Simulation summary

Ti [P63/mmc], N migration by the interstitial mechanism, in the slowest direction, along [001]
functional: PBEsol + harmonic transition-state theory on rescaled r²SCAN geometries and vibrations
remark: the same calculation in r2SCAN missed its lab check on diffusivities
log10 of the diffusivity in m²/s (100 °C): -38.1
log10 of the diffusivity in m²/s (400 °C): -23.7
log10 of the diffusivity in m²/s (800 °C): -17.1
activation energy of diffusion (Arrhenius slope at 400 °C): 2.39 eV
log10 of the diffusion prefactor D0 in m²/s (400 °C): -5.9